[r2SCAN meta-GGA] 2H-aluminium nitride, uniaxial strain ε = +1.2% along [1-100]: total energy per atom referenced to zero strain = 1.560 meV/atom, tension-positive uniaxial stress = 4.209 GPa
[PET-OMAD-S (machine-learned potential)] zinc-blende gallium(III) antimonide, +1.5% biaxial (110) strain at constant perpendicular cell length: total energy per atom referenced to zero strain = 4.427 meV/atom, average in-plane stress (σ_xx + σ_yy)/2 (tensile > 0) = 1.609 GPa
[EDIP (force field)] wurtzite carborundum, +3% biaxial (0001) strain at constant perpendicular cell length: total energy per atom referenced to zero strain = 32.40 meV/atom, average in-plane stress (σ_xx + σ_yy)/2 (tensile > 0) = 16.11 GPa
[WC] rock-salt lead monosulfide, +1.5% biaxial strain parallel to (111): total energy per atom referenced to zero strain = 2.948 meV/atom, average in-plane stress (σ_xx + σ_yy)/2 (tensile > 0) = 1.210 GPa
[AM05] tetragonal GaBP2 (P-4m2, No. 115), +3% biaxial strain parallel to (001): total energy per atom referenced to zero strain = 18.03 meV/atom, average in-plane stress (σ_xx + σ_yy)/2 (tensile > 0) = 6.004 GPa
[DFT (PBE)] tetragonal SiS2 (I-42d), -4.5% biaxial strain in the (001) plane: total energy per atom referenced to zero strain = 7.673 meV/atom, average in-plane stress (σ_xx + σ_yy)/2 (tensile > 0) = -1.108 GPa
[PBEsol+D3(BJ)] zinc-blende aluminum monophosphide (F-43m, No. 216), shear strain of +2.4% between the [110] and [001] directions: total energy per atom referenced to zero strain = 2.166 meV/atom, tangential stress = 1.444 GPa
[PET-OMAD-S+D3(BJ) (machine-learned potential)] rhombohedral AlInO3 (R3m, No. 160), -1.5% biaxial (0001) strain at constant perpendicular cell length: total energy per atom referenced to zero strain = 7.289 meV/atom, average in-plane stress (σ_xx + σ_yy)/2 (tensile > 0) = -7.504 GPa
[PBE+rVV10L] rock-salt calcium monotelluride (Fm-3m, No. 225), -3% biaxial strain parallel to (111): total energy per atom referenced to zero strain = 12.93 meV/atom, average in-plane stress (σ_xx + σ_yy)/2 (tensile > 0) = -2.223 GPa
[EAM (force field)] γ-TiAl (P4/mmm), -2.4% uniaxial strain along [110], other dimensions held: total energy per atom referenced to zero strain = 6.261 meV/atom, tension-positive uniaxial stress = -5.136 GPa
[Tersoff (force field)] wurtzite zinc monoxide (P63mc, No. 186), +3.6% biaxial (0001) strain at constant perpendicular cell length: total energy per atom referenced to zero strain = 29.15 meV/atom, average in-plane stress (σ_xx + σ_yy)/2 (tensile > 0) = 10.23 GPa
[bond-order (force field)] zinc-blende GaAs (F-43m), -1.5% biaxial strain in the (111) plane: total energy per atom referenced to zero strain = 5.061 meV/atom, average in-plane stress (σ_xx + σ_yy)/2 (tensile > 0) = -2.420 GPa
[Stillinger-Weber (force field)] cubic cadmium monosulfide (F-43m, No. 216), -1.2% biaxial strain parallel to (001): total energy per atom referenced to zero strain = 2.734 meV/atom, average in-plane stress (σ_xx + σ_yy)/2 (tensile > 0) = -1.494 GPa
[MACE-MPA-0 (machine-learned potential)] orthorhombic sodium nitrite (NaNO2) (Imm2, No. 44), +1% biaxial (010) strain at constant perpendicular cell length: total energy per atom referenced to zero strain = 0.435 meV/atom, average in-plane stress (σ_xx + σ_yy)/2 (tensile > 0) = 0.476 GPa
[DFT (PBE)] rhombohedral ordered In0.5Al0.5N (R-3m, No. 166), +1% biaxial strain parallel to (0001): total energy per atom referenced to zero strain = 3.201 meV/atom, average in-plane stress (σ_xx + σ_yy)/2 (tensile > 0) = 4.546 GPa
[revTPSS] B2NAs (P-4m2), +1.5% uniaxial strain along [110]: total energy per atom referenced to zero strain = 2.082 meV/atom, tension-positive uniaxial stress = 4.858 GPa